Calculated properties

N occupying the oxygen site in amorphous 3:1:2 In-Ga-Zn oxide (O site, first coordination shell in the undefected structure: 3 In at 2.07, 2.13, 2.15 Å) was studied in r2SCAN (remark: a learned potential made the glass; not checked against measurements, and a related check on crystals missed; the RPA puts such levels lower in energy; one site in one model; includes a lasting rearrangement of the glass; in a larger cell the conduction band may take its electrons), where its (+/-) level's depth below the conduction band minimum equals -0.10 eV. Interstitial P in zinc-blende aluminum arsenide in #216 (in the most stable geometry along its diffusion pathway) was studied in r2SCAN (remark: not checked against measurements), where its V_rel (q = -1, E_F = VBM) equals 19.8 Å3 and its relaxation volume (charge state -1, electron reservoir at the CBM) equals 23.0 Å3. A C atom (in C2H5; bonded to 2 H and C, and to 3 Cu of the surface) of reacted ZnEt2 (split into C2H5Zn (on Cu) and C2H5 (on Cu)) on clean (111) surface of copper (surface coverage 0.67 nm⁻²) was studied in r2SCAN on r2SCAN+rVV10 geometries (remark: other products may be lower), where its ground-state Bader charge of C equals -0.35 e, its Bader atomic charge q(C) in the core-hole final state, hole charge counted equals -1.12 e and its adsorbate Bader electron gain in the core-hole state (overstates charge transfer) equals 0.67. MoF6 adsorbed on a full inhibitor layer of butylphosphonic acid (bound by BuPO3H2 + OH* → PC4H10O3* + H2O; 3.4 per nm²), less one molecule per cell, on a-SiO2 slab with 4.1 surface OH per nm² (cell footprint 1.45 nm²) was studied in transition-state theory on HSE06-D3(BJ)//r2SCAN+rVV10 (remark: not checked against measurements; one patch of a glass that a learned potential made; the slab has a lower form; with estimated vibrations), where its Arrhenius E_a for molecular desorption at 400 °C equals 0.90 eV, its 250 °C rate constant for desorption as the intact molecule, as log10(k/s⁻¹) equals 9.3, its 400 °C rate constant for desorption as the intact molecule, as log10(k/s⁻¹) equals 11.3 and its 550 °C rate constant for desorption as the intact molecule, as log10(k/s⁻¹) equals 12.5. Within r2SCAN, an O atom (bonded to 2 In and 1 Ga; 3.61 Å from the defect) at interstitial H (charge +1; as a hydroxyl; nearest metals In at 2.6 Å, In at 2.8 Å, Ga at 2.8 Å, In at 2.9 Å and Ga at 3.1 Å) in amorphous In-Ga-Zn-O (In:Ga:Zn = 2:1:1) (remark: not checked against measurements; a learned potential made the glass; without the cell's charged background, about 0.2 eV higher per unit of positive charge; with the core hole its sign may differ) is found to have an initial-state ΔBE(O 1s) vs. the O mean in the defect-free film of -0.06 eV and an initial-state O 1s core-level binding energy shift relative to the same atom in the defect-free structure of 0.18 eV. Within r2SCAN, trigonal BaSi2 in P-3m1 (r2SCAN structure) is found to have a Sharvin conductance per unit area through the (0001) plane of 0.245 ×10¹⁵ S/m², a Sharvin conductance per unit area through the (10-10) plane of 0.281 ×10¹⁵ S/m², a Sharvin conductance per unit area through the (11-20) plane of 0.283 ×10¹⁵ S/m² and a Sharvin conductance per unit area through the (10-11) plane of 0.265 ×10¹⁵ S/m². Within HSE06, polar orthorhombic (Pca21) Hf0.5Zr0.5O2 with Yb on 6.25% of the cation sites and compensating vacancies on 1.56% of the O sites (stress-free, one quasi-random Hf15Zr15Yb2O63 cell) (remark: not checked against measurements) is found to have a B_VRH of 210 GPa and a VRH shear modulus of 105 GPa. Within one-shot HSE06 on r2SCAN+rVV10 orbitals and geometries, a free-standing (211) film of 2 cation layers cut from antipolar orthorhombic (Pbca) HfO2 (indexed on a 10.0 × 5.2 × 5.0 Å cell, bare) (remark: this method missed its lab check; the k-mesh can miss a band edge) is found to have a bulk-referenced ionization potential (average of the two surfaces) of 8.23 eV.